Simulation summary

At the r2SCAN level, the 193Ir Mössbauer spectrum of IrGaGe2 (iridium gallium germanide) (Cmcm, #63) shows a quadrupole splitting (QS) at the Ir site of 0.70 mm/s, an EFG tensor eigenvalue V_zz for Ir of 4.51 ×10²¹ V/m² and a η of the EFG at Ir of 0.23.
According to r2SCAN with HSE06 band edges, interstitial Bi in kyawthuite (BiSbO4) (C2/c) (remark: further charges may be stable) has a (5+/3+) transition level above the valence band of 0.51 eV.
According to r2SCAN, the 193Ir Mössbauer spectrum of Fe2Rh9Ir intermetallic (P4/mmm, #123) has a quadrupole splitting (QS) at the Ir site of -0.44 mm/s, an EFG tensor eigenvalue V_zz for Ir of -2.85 ×10²¹ V/m² and a η of the EFG at Ir of 0.00.
According to r2SCAN+SOC, NiRh2Ir intermetallic (I4/mmm, #139) has an orbital magnetic moment of nickel with spins along [0 1 0.31] of 0.029 Bohr magnetons, an orbital magnetic moment of rhodium with spins along [0 1 0.31] of 0.008 Bohr magnetons and a nickel orbital moment m_orb for S ∥ a of 0.028 Bohr magnetons.
According to r2SCAN+SOC, LaNi5H7 (P63mc) has a MAE per unit volume of -0.47 MJ/m³ and a magnetocrystalline energy of -0.077 meV per magnetic atom.
According to r2SCAN, the 197Au Mössbauer spectrum of La5Sc4Au4 intermetallic (I4/m, #87) has a quadrupole splitting (QS) at the Au site of 2.99 mm/s, an EFG tensor eigenvalue V_zz for Au of 24.8 ×10²¹ V/m² and a η of the EFG at Au of 0.94.
According to r2SCAN+rVV10 with HSE06 band edges, substitutional Mn on the Bi site in AcBi3S6 (actinium bismuth sulfide) (P21/m, #11) (crystallographic site 2e at (0.34, 0.25, 0.9), synthesis conditions most favoring the defect) (remark: further charges may be stable) has a formation energy E_f of the defect with charge +4 for a Fermi level at the top of the valence band of -0.06 eV, a formation energy E_f of the defect with charge +3 for a Fermi level at the top of the valence band of 0.09 eV, a formation energy E_f of the defect with charge +1 for a Fermi level at the top of the valence band of 0.43 eV and a formation energy E_f of the defect with charge 0 for a Fermi level at the top of the valence band of 0.90 eV.
At the r2SCAN+U+rVV10 level, Tl2Hg2NiCl8 (C2/m) shows a mean net atomic charge of Tl from Bader analysis of 0.77 e, a mean net atomic charge of Hg from Bader analysis of 0.89 e, a mean net atomic charge of Ni from Bader analysis of 1.16 e and a mean net atomic charge of Cl from Bader analysis of -0.56 e.
At the r2SCAN+SOC level, Fr2VAs2 (francium vanadium arsenide) (Ibam, #72) shows an orbital magnetic moment of arsenic with spins along c of 0.007 Bohr magnetons, an orbital magnetic moment of vanadium with spins along [1 0.53 0] of -0.029 Bohr magnetons and an orbital magnetic moment of arsenic with spins along [1 0.53 0] of 0.005 Bohr magnetons.
At the r2SCAN+rVV10 level, KAuThTe3 (potassium gold thorium telluride) (Cmcm, #63) shows an EFG tensor eigenvalue V_zz for Au of -4.51 ×10²¹ V/m² and a η of the EFG at Au of 0.30.
At the r2SCAN+rVV10 with HSE06 band edges level, Sr2Ge(001) (Pnma) on As2Te3(100) (C2/m) (remark: this method missed its lab check) shows a VBM of Sr2Ge relative to As2Te3 of 0.48 eV.
According to r2SCAN+rVV10, ordered Cd0.5Zn0.5Te0.75Se0.25 (C2, #5) has a root-mean-square displacement of cadmium atoms along a at 298 K of 0.145 Å, an RMS atomic displacement (Cd, b axis, 298 K) of 0.139 Å, a root mean square atomic displacement (Cd, ∥ c, 298 K) of 0.139 Å, a root-mean-square displacement of zinc atoms along a at 298 K of 0.128 Å, an RMS atomic displacement (Zn, b axis, 298 K) of 0.132 Å and a root mean square atomic displacement (Zn, ∥ c, 298 K) of 0.132 Å.
According to HSE06+SOC, BaCaMgP2 (barium calcium magnesium phosphide) (Cmc21, #36) has a Seebeck coefficient S (undoped, DOS scattering, 600 K) of -627 uV/K.
At the r2SCAN level, Na2Bi5AuO11 (sodium bismuth gold oxide) (P4/mbm, #127) shows an Au NQCC (absolute value) of 412 MHz and a highest-frequency Au NQR line of 206 MHz.
According to r2SCAN+rVV10, RbHgScCl6 (rubidium mercury scandium chloride) (P-31c, #163) has a Hg NQCC (absolute value) of 18.3 MHz and a highest-frequency Hg NQR line of 9.13 MHz.
According to HSE06+SOC, magnesium indium selenide (MgIn2Se4) (R-3m, #166) has a Seebeck coefficient at zero doping and T = 600 K of -855 uV/K.
At the r2SCAN level, Ga2SrAs2O7 (R32, #155) shows a 1D u_rms(Sr) at 298 K of 0.105 Å, a 1D u_rms(Ga) at 298 K of 0.096 Å, a 1D u_rms(As) at 298 K of 0.099 Å and a 1D u_rms(O) at 298 K of 0.141 Å.
At the r2SCAN+SOC level, Fe2Hf2Ge2C (C2/m, #12) shows a μ_orb of Hf (spins ∥ [304]) of 0.001 Bohr magnetons, a μ_orb of Fe (spins ∥ [304]) of 0.080 Bohr magnetons and a μ_orb of Ge (spins ∥ [304]) of 0.003 Bohr magnetons.
According to r2SCAN, the 193Ir Mössbauer spectrum of Sc8IrGa3 (P63mc) has a quadrupole splitting (QS) at the Ir site of 1.78 mm/s, an EFG tensor eigenvalue V_zz for Ir of 11.5 ×10²¹ V/m² and a η of the EFG at Ir of 0.00.
At the r2SCAN level, SrIrGe (strontium iridium germanide) (P-6m2, #187) shows an Ir NQCC (absolute value) of 267 MHz and a highest-frequency Ir NQR line of 133 MHz.
At the r2SCAN+SOC level, MnCoZn intermetallic (I4mm, #107) shows an orbital magnetic moment of manganese with spins along c of 0.013 Bohr magnetons, an orbital magnetic moment of zinc with spins along c of -0.002 Bohr magnetons, a manganese orbital moment m_orb for S ∥ a of 0.013 Bohr magnetons and a zinc orbital moment m_orb for S ∥ a of -0.002 Bohr magnetons.
At the r2SCAN+rVV10 level, Rb6OCl3 (R-3c, #167) shows an EFG tensor eigenvalue V_zz for Rb of -6.76 ×10²¹ V/m², a η of the EFG at Rb of 0.17, a Rb NQCC (absolute value) of 21.8 MHz, a highest-frequency Rb NQR line of 11.0 MHz, an EFG tensor eigenvalue V_zz for O of 0.29 ×10²¹ V/m² and a η of the EFG at O of 0.00.
According to r2SCAN, the 197Au Mössbauer spectrum of Cs3AuGe4 (Pmmn) has a quadrupole splitting (QS) at the Au site of -4.93 mm/s, an EFG tensor eigenvalue V_zz for Au of -46.4 ×10²¹ V/m² and a η of the EFG at Au of 0.09.
According to HSE06+SOC, electrons in Ba3Co(CN)3 (P63/m) has a S (600 K, doping 1e+18 cm⁻³) of -597 uV/K, a S (600 K, doping 1e+19 cm⁻³) of -400 uV/K, a S (600 K, doping 1e+20 cm⁻³) of -214 uV/K and a S (600 K, doping 1e+21 cm⁻³) of -82 uV/K.